strained cells' levels (r2SCAN, without spin-orbit coupling) gives CdSb-type AsZn an electron deformation potential of 2.6 eV.
DFT-PBEsol gives C₃Nb₂Ti [C2/m] a bulk modulus B of 303 GPa.
DFT (r2SCAN) predicts that Sb₃Sn₃Zr₁₀ [P6̄2m] has a volume of 22.6 Å³ per atom.
r2SCAN+D4 predicts that Cd₄H₂O₅ [P3̄m1] has a frequency of the lowest Γ-point optical mode of 50 cm⁻¹, a maximum zone-center phonon frequency with LO-TO splitting of 3790 cm⁻¹ and an out-of-plane static relative permittivity εr of 8.78.
DFT (r2SCAN) predicts that Nb₄Ru(101̄0) surface [R3̄m] has a WF of 3.80 eV.
DFT (r2SCAN) predicts that Li2CdSn [Fm-3m] has a formation energy of -0.33 eV/atom.
r2SCAN+U gives Cr3Ta8O24 [Pmm2] a formation energy of -2.97 eV/atom.
Boltzmann equation in the hybrid HSE06 predicts that Li₂O₃Si [Cmc2₁] has a relative coherence contribution to the lattice thermal conductivity at 300 K (BTE, HSE06) of 4.21 %, a HSE06 Boltzmann-transport lattice thermal conductivity anisotropy (highest/lowest direction) at 300 K of 1.46, a smallest principal value of the HSE06 BTE lattice thermal conductivity tensor at 300 K of 9.68 W/(m·K), a HSE06-BTE average phonon linewidth normalized by frequency at 300 K of 1.54 %, a mean phonon thermal conductivity at 300 K from Boltzmann transport with the HSE06 hybrid functional of 11.58 W/(m·K) and a κl,avg (HSE06, T = 300 K, grain size 20 nm) of 4.88 W/(m·K).
DFT (r2SCAN) gives CuF₆Ni [R3̄] a shear elastic modulus of 31 GPa and an elastic modulus of 78 GPa.
r2SCAN+rVV10 predicts that γ-N₃Nb₄ [I4/mmm] has a shear elastic modulus of 160 GPa and an elastic modulus of 409 GPa.
perturbation theory (r2SCAN) predicts that Ga4GeSb2Se [I-42m] has an AMSET input high-frequency relative permittivity of 14.8.
When LiNbO3 (hexagonal, R3c) is measured, the formation enthalpy is -1365.2 kJ/mol (298 K). B3LYP gives paraelectric LiNbO₃ a formation energy of -2.82 eV/atom.
DFT (r2SCAN) gives Ba₂Ge₅Pt₃(1 3 0) surface [Ibam] a surface energy γ of 0.79 J m⁻².
DFT (r2SCAN) gives Sc4GaS3 [Cmmm] a formation energy of -1.73 eV/atom.
DFT (r2SCAN) predicts that AgCu₇ [Fm3̄m] has a formation energy of 0.07 eV/atom.
r2SCAN+rVV10 gives Sc3GeS2 [Immm] a calculated electronic band gap of 0.00 eV.